Computed values

PBE+D3(BJ) gives Na₂Rb₂S₃Se₃ (#8) a CBM effective mass of 0.35 m_e. HSE06+D3(BJ) predicts that CdLi₂Sb₂Sr (#26) has a calculated min. direct gap of 1.063 eV.